DFT results

Formula, Space group, Case, Functional, Result
La₅Ru₂, "C2/c, #15", -, r2SCAN, K0 40 GPa
Cs₃Mn₃V₄O₁₆, "P-1, #2", -, r2SCAN+U, modulus of rigidity (G) 21 GPa; Young's modulus 52 GPa
(10-16)-oriented PaPt₂Al surface, "P6₃/mmc, #194", -, r2SCAN, E_surf 1.80 J/m2
Cd₄BeTe₅, "I-4, #82", "temperature: 300, grain: 20, mass of: Cd, mass: 24.3", "Boltzmann equation in r2SCAN, with Cd's mass set to 24.3", mean phonon thermal conductivity κph for 20 nm grains at 300 K from the Boltzmann transport equation with r2SCAN force constants and an altered mass for one atomic species 1.46 W/mK
InSnSb, Pnma, -, r2SCAN+rVV10, "ratio of the two largest principal plasma energies (smaller/larger) 0.86; solar absorptivity of a planar surface 17 %; T_vis (daylight, 200 nm thick film) 0.00 %; localised surface plasmon Q factor (−ε1/ε2) for 555 nm light 1.27; reflectivity at 555 nm 80 %; difference in %R between polarizations (λ = 555 nm) 3 points"
(10-10)-oriented BaSn₃ surface, "P6₃/mmc, #194", -, r2SCAN, WF 2.57 eV
Cu₂InGaTe₄, "I-4, #82", -, r2SCAN+rVV10, "κL along the highest-κ direction at 300 K (r2SCAN, BTE) 8.75 W/mK"
(10-11)-oriented AlB2-type scandium diboride surface, -, -, r2SCAN, E_surf 2.45 J/m2